Calculated properties

DFT-r2SCAN predicts that Ag5Pb3Zn8InAs12O48 (space group C2) has a density of 5.77 g/cm³, an energy above competing phases of 23 meV/atom and a cohesive energy of 3.99 eV/atom.

DFT-r2SCAN gives Ga3NiCa (space group I4mm) a density of 5.71 g/cm³, an energy above competing phases of 52 meV/atom, a cohesive energy of 3.53 eV/atom and a states at Fermi level of 0.44 per eV per atom.

DFT-r2SCAN gives Cr2FeC6Sb2Te2 (space group P-3m1) a density of 5.02 g/cm³, a cohesive energy of 5.22 eV/atom and a states at Fermi level of 0.213 per eV per atom.

OFR2 predicts that AgPd6PtS8 (space group P-4) has a density of 7.11 g/cm³ and a states at Fermi level of 0.29 per eV per atom.

DFT-r2SCAN predicts that Re2AgN4 (space group I-42m) has a density of 8.38 g/cm³, an energy above competing phases of 374 meV/atom, a cohesive energy of 4.98 eV/atom and a states at Fermi level of 0.43 per eV per atom.

DFT-r2SCAN gives As2O3 (space group R-3c) a density of 3.65 g/cm³, an energy above competing phases of 66 meV/atom and a cohesive energy of 4.05 eV/atom. Experiment gives As2O3 (phase not stated) a density of 3.86 g/cm³ (printed as specific gravity). Experiment gives As2O3 (arsenolite, Fd-3m) a cohesive energy of 4.1007 eV per atom (0 K).

DFT-r2SCAN predicts that Zn8Pd24RhLa6Sr6 (space group Pm-3m) has a density of 8.26 g/cm³, an energy above competing phases of 4 meV/atom, a cohesive energy of 4.07 eV/atom and a states at Fermi level of 0.30 per eV per atom.

DFT-r2SCAN gives Ti2Ra3O7 (space group I4/mmm) (spin-paired calculation) a density of 8.11 g/cm³ and a cohesive energy of 5.98 eV/atom.

r2SCAN+rVV10 predicts that In2Sr9As6Te3 (space group Pmmn) has a density of 4.77 g/cm³, an energy above competing phases of 59 meV/atom and a cohesive energy of 3.83 eV/atom.

DFT-r2SCAN gives Hg7Ti10N6 (space group P-6m2) a density of 9.69 g/cm³, a cohesive energy of 4.54 eV/atom and a states at Fermi level of 0.386 per eV per atom.

DFT-r2SCAN gives Ti2GeO6 (space group Pbcn) a density of 4.95 g/cm³, an energy above competing phases of 22 meV/atom and a cohesive energy of 6.17 eV/atom.

DFT-HSE06 gives Be5Cu12CaGe6Se24 (space group C2) a density of 5.21 g/cm³ and an energy above competing phases of 40 meV/atom.

DFT-r2SCAN gives rhodium(IV) oxide (space group Pa-3) a density of 7.89 g/cm³, an energy above competing phases of 56 meV/atom, a cohesive energy of 4.61 eV/atom and a states at Fermi level of 0.33 per eV per atom. Experiment gives RhO2 (P42/mnm) a density of 7.2 g/cm³.

DFT-r2SCAN predicts that MoTa4C5 (space group I4/m) has a density of 13.30 g/cm³, an energy above competing phases of 57 meV/atom, a cohesive energy of 8.08 eV/atom and a states at Fermi level of 0.32 per eV per atom.

DFT-r2SCAN predicts that Ga3Pt4Ge4 (space group P6_3mc) has a density of 11.00 g/cm³, an energy above competing phases of 25 meV/atom, a cohesive energy of 4.70 eV/atom and a states at Fermi level of 0.30 per eV per atom.

DFT-r2SCAN predicts that LaFrF4 (space group Pnma) has a density of 6.47 g/cm³ and an energy above competing phases of -2 meV/atom.

r2SCAN+rVV10 predicts that Mg20Sb13 (space group R-3m) has a density of 3.54 g/cm³, an energy above competing phases of 118 meV/atom and a cohesive energy of 2.57 eV/atom.

DFT-r2SCAN gives Li5CoIr3 (space group P-62m) a density of 10.43 g/cm³, an energy above competing phases of 280 meV/atom, a cohesive energy of 3.76 eV/atom and a states at Fermi level of 0.44 per eV per atom.

r2SCAN+rVV10 gives ScBiBa2O6 (space group Fm-3m) a density of 7.11 g/cm³, an energy above competing phases of -113 meV/atom and a cohesive energy of 5.59 eV/atom.

DFT-r2SCAN gives AgSc15O40Se8 (space group P1) a density of 3.87 g/cm³, an energy above competing phases of 43 meV/atom and a cohesive energy of 5.65 eV/atom.

DFT-r2SCAN gives LaBaSiN3 (space group Cmce) a density of 6.04 g/cm³, an energy above competing phases of -28 meV/atom and a cohesive energy of 5.62 eV/atom.

DFT-r2SCAN gives HfPt5Sb2 (space group I4/mmm) a density of 14.02 g/cm³, an energy above competing phases of -6 meV/atom, a cohesive energy of 5.78 eV/atom and a states at Fermi level of 0.20 per eV per atom.

r2SCAN+rVV10 gives NbSb3N36 (space group P1) (spin-paired calculation) a density of 3.01 g/cm³ and a cohesive energy of 4.17 eV/atom.

DFT-r2SCAN gives Al3Nb2Sc2 (space group P6/mmm) a density of 4.66 g/cm³, a cohesive energy of 4.97 eV/atom and a states at Fermi level of 0.545 per eV per atom.